{"compound": "AgAl3Cu", "space_group": "P2/m, #10", "system": "uniaxial [100] strain of -0.5%", "method": "PET-OMat-S (machine-learned potential)", "elastic strain energy [meV/atom]": 0.165, "uniaxial stress (tension positive) [GPa]": -0.538}
{"compound": "AlZn", "space_group": "R-3m, #166", "system": "+1% equibiaxial strain in (0001)", "method": "PET-OMAD-S (machine-learned potential)", "elastic strain energy [meV/atom]": 0.611, "avg. in-plane stress (+ = tension) [GPa]": 0.558}
{"compound": "BaO6PbZr2", "space_group": "Pmm2, #25", "system": "-3% equibiaxial strain in (010)", "method": "DFT (PBE)", "elastic strain energy [meV/atom]": 25.34, "avg. in-plane stress (+ = tension) [GPa]": -9.555}
{"compound": "ordered InTe0.5S0.5", "space_group": "Ima2, #46", "system": "+1.2% equibiaxial strain in (001)", "method": "PET-MAD-S 1.6 (machine-learned potential)", "elastic strain energy [meV/atom]": 1.112, "avg. in-plane stress (+ = tension) [GPa]": 0.489}
{"compound": "magnesium orthosilicate", "space_group": "Fd-3m, #227", "system": "ε = +2% along [001], all other strain components zero", "method": "PET-OMAD-S+D3(BJ) (machine-learned potential)", "elastic strain energy [meV/atom]": 3.651, "uniaxial stress (tension positive) [GPa]": 6.123}
{"compound": "ordered Hf0.5Zr0.5O2", "space_group": "Pc, #7", "system": "+1.5% (100) biaxial strain, out-of-plane dimension fixed", "method": "DFT (PBE)", "remark": "doubtful", "elastic strain energy [meV/atom]": 7.098}
{"compound": "HfSSe", "system": "two-dimensional crystal, strained -0.5% along both in-plane axes", "method": "PET-MAD-S 1.6 (machine-learned potential)", "elastic strain energy [meV/atom]": 0.554, "mean in-plane 2D stress (positive = tensile) [N/m]": -0.451}
{"compound": "LaCrGe3", "space_group": "P63/mmc", "system": "+1.5% biaxial strain in the (11-20) plane", "method": "PET-OMat-S (machine-learned potential)", "elastic strain energy [meV/atom]": 4.398, "avg. in-plane stress (+ = tension) [GPa]": 2.343}
{"compound": "natrite (sodium carbonate)", "system": "uniaxial [001] strain of +2%", "method": "DFT (PBEsol)", "elastic strain energy [meV/atom]": 0.486, "uniaxial stress (tension positive) [GPa]": 0.924}
{"compound": "lithium bromide", "space_group": "P63/mmc, #194", "system": "-3% equibiaxial strain in (10-10)", "method": "PBE+D2", "elastic strain energy [meV/atom]": 10.60, "avg. in-plane stress (+ = tension) [GPa]": -3.013}
{"compound": "PbSe4SnZn", "space_group": "I-4, #82", "system": "uniaxial [001] strain of -1%", "method": "PET-OMAD-S (machine-learned potential)", "elastic strain energy [meV/atom]": 0.234, "uniaxial stress (tension positive) [GPa]": -0.244}
{"compound": "Cu7InO4", "space_group": "C2/m, #12", "system": "+2.25% equibiaxial strain in (001)", "method": "DFT (r2SCAN)", "elastic strain energy [meV/atom]": 1.714, "avg. in-plane stress (+ = tension) [GPa]": 0.880}